Simulation summary

Ni₆ZnAl₅ [Cmmm] by r2SCAN meta-GGA -> maximum ρλ over the transport axes 8.31 ×10⁻¹⁶ Ω m²
AgCrTiS₄ [P2₁/m] by r2SCAN meta-GGA -> largest local spin moment inside an integration sphere 2.61 μ_B
KSr₄(BO₃)₃ [Ama2] by r2SCAN + SOC -> spin-orbit-induced spin splitting in the valence band 0.00 meV, SOC-induced conduction-band spin splitting 0.00 meV
La₄Co₇Ge₆ [Im3̄m] by r2SCAN meta-GGA -> μ0M 0.037 T, spin polarization at the Fermi level 3 %
La₈Sb₃Te₄S [R3̄m] by r2SCAN+rVV10 -> EFG Vzz (Sb) -1.32 ×10²¹ V/m², asymmetry parameter of the electric field gradient at Sb 0.67, modulus of the antimony nuclear quadrupole coupling e²Qq/h 17.4 MHz, highest pure quadrupole resonance frequency of antimony 4.85 MHz, EFG Vzz (S) 0.46 ×10²¹ V/m², asymmetry parameter of the electric field gradient at S 0.00
HgCdS2 [P21/m] by r2SCAN+rVV10 -> EFG Vzz (Cd) 20.2 ×10²¹ V/m², asymmetry parameter of the electric field gradient at Cd 0.41
Sr₃B₆O₁₁(OH)₂ [P1̄] by HSE06 hybrid DFT -> calculated bandgap 6.93 eV
Ti3InN [C2/m] by r2SCAN meta-GGA -> elastic shear modulus 70.6 GPa, Young's modulus 182 GPa, Poisson ratio (ν) 0.29, density 6.03 g/cm^3, bulk modulus 140 GPa, universal anisotropy index (5G_V/GR + KV/KR − 6) 0.77 [expt.: Ti3InN (cubic, Pm-3m): density 6.15 g/cm³ (X-ray density)]
Fe3Si [I4/mmm] by r2SCAN + SOC -> anisotropy constant K -0.67 MJ/m³, magnetocrystalline anisotropy (MCA) -0.064 meV per magnetic atom, net spin magnetization 1.86 T [expt.: Fe3Si (D0_3 (AlFe3 type), Fm-3m): magnetic anisotropy constant 0.0108 MJ/m³ (0 K); Fe3Si (Fm-3m): saturation magnetisation 1.24 T]
Ag₂Mo₃O₁₀ [C2/m] by r2SCAN meta-GGA -> nearest-neighbour bond length d(Mo–O) 1.70 angstrom, nearest-neighbour bond length d(Ag–O) 2.20 angstrom
FeCo₆Pt₁₂ [R3̄] by r2SCAN meta-GGA -> density of states at the Fermi level with spin-orbit coupling 0.81 per eV per atom, cohesive energy with SOC 5.08 eV atom⁻¹
Sr₂ZnO₃ [Immm] by r2SCAN meta-GGA -> Pugh's ratio B/G 1.98, longitudinal speed of sound 5.67 km s⁻¹, speed of sound (transverse waves) 3.11 km s⁻¹, mean sound speed 3.47 km s⁻¹, θD 420 K, κL,min 1.1 W/(m K)
InCrF₄ [C2/m] by r2SCAN+U+rVV10 -> hole eff. mass (b direction) 0.27 m₀, valence-band hole effective mass at an angle of 3° to c 0.84 m₀, hole mass 3° off the bc-plane normal 14 m₀
YZrSb [P4/nmm] by r2SCAN+rVV10 -> Sb 5p electron count per atom (filled states) 3.7, Sb 5p-band center vs. EF (occupied states) -3.44 eV
ScTi₂Sb [Cmcm] by r2SCAN meta-GGA -> nearest-neighbour Ti–Ti distance 2.85 angstrom, nearest-neighbour bond length d(Sc–Sb) 2.92 angstrom
MgCuAs [Pnma] by r2SCAN meta-GGA -> energy offset between the first and second valence bands 0.03 eV
Bi₇Sb₅ [Cm] by r2SCAN+rVV10 -> Bi 6s electron count per atom (filled states) 1.9, Bi 6s-band center vs. EF (occupied states) -11.04 eV, Bi 6p electron count per atom (filled states) 3.0, Bi 6p-band center vs. EF (occupied states) -3.03 eV, Sb 5s electron count per atom (filled states) 1.8, Sb 5s-band center vs. EF (occupied states) -9.14 eV
La₂Pt₆Sn [C2/m] by r2SCAN meta-GGA -> mean La Bader volume 19.9 Å^3, mean Pt Bader volume 20.8 Å^3, mean Sn Bader volume 16.4 Å^3
NiRh₄In₅ [P4/mmm] by r2SCAN meta-GGA -> interband imaginary permittivity ε″ at 0.5 eV 63, interband imaginary permittivity ε″ at 0.75 eV 30, interband imaginary permittivity ε″ at 1 eV 22, interband imaginary permittivity ε″ at 1.25 eV 17, interband imaginary permittivity ε″ at 1.5 eV 15, interband imaginary permittivity ε″ at 2 eV 14
Y₄Sc₃ [I4/mmm] by r2SCAN meta-GGA -> elastic shear modulus 25.6 GPa, Young's modulus 64.4 GPa, Poisson ratio (ν) 0.26, density 3.90 g/cm^3, bulk modulus 44.0 GPa, universal anisotropy index (5G_V/GR + KV/KR − 6) 1.8
C₇H₁₈N₂ [Cmc2₁] by r2SCAN+rVV10 -> energy offset between the first and second valence bands 0.05 eV
Sc₃Zr₃Al₂ [Pmmm] by r2SCAN meta-GGA -> nearest-neighbour bond length d(Zr–Al) 3.09 angstrom, nearest-neighbour Sc–Sc distance 3.10 angstrom, nearest-neighbour bond length d(Sc–Zr) 3.10 angstrom
Sc₈CoPd₂ [C2/m] by r2SCAN meta-GGA -> DOS at the Fermi level 0.87 per eV per atom
CuCmOS [P4/nmm] by r2SCAN meta-GGA -> largest local spin moment inside an integration sphere 6.31 μ_B
ScPaGeO₆ [P3̄1c] by r2SCAN meta-GGA -> atomic volume 12.0 Å3/atom
Li₂Bi(CO₃)(PO₄) [P2₁] by r2SCAN + SOC -> spin-orbit-induced spin splitting in the valence band 3 meV, SOC-induced conduction-band spin splitting 69 meV, k-linear conduction-band spin-splitting coefficient 0.90 eV Å
CaRu₂O₆ [P3̄1m] by r2SCAN meta-GGA -> electron effective mass for density of states calculations 4.5 m₀, effective density of states for electrons at T = 300 K 2.4e+20 cm⁻³, separation between the lowest conduction band and the next one of the same spin 0.12 eV, effective mass (holes) 1.9 m₀, mdh* 4.5 m₀, effective valence band density of states (300 K) 2.4e+20 cm⁻³
La₆ZnIn₅ [Cmmm] by r2SCAN meta-GGA -> C11 95.4 GPa, C12 14.1 GPa, C13 44.2 GPa, C22 94.9 GPa, C23 40.2 GPa, C33 64.7 GPa
Sr₃Rh₂Ga₉ [Immm] by r2SCAN meta-GGA -> mean Sr Bader volume 18.6 Å^3, mean Rh Bader volume 22.4 Å^3, mean Ga Bader volume 20.4 Å^3
Sr2InTeO6 [P21/c] by r2SCAN meta-GGA -> maximum ρλ over the transport axes 42.9 ×10⁻¹⁶ Ω m²
La₂Ta₂O₅Se₂ [I4/mmm] by r2SCAN meta-GGA -> modulus of the tantalum nuclear quadrupole coupling e²Qq/h 722 MHz, highest pure quadrupole resonance frequency of tantalum 155 MHz, EFG Vzz (Se) 6.43 ×10²¹ V/m², asymmetry parameter of the electric field gradient at Se 0.00
Li3Pb2US6 [C2/m] by r2SCAN shifted to the HSE06 gap -> calculated energy difference ΔE (absorption onset minus band gap) 0.38 eV, optical absorption edge at 10 μm⁻¹ (direct transitions only) 3.06 eV, absorption coefficient at 589 nm from direct transitions 0.00 per μm, ideal solar cell efficiency η (thickness L = 0.5 μm, direct absorption) 12.5 %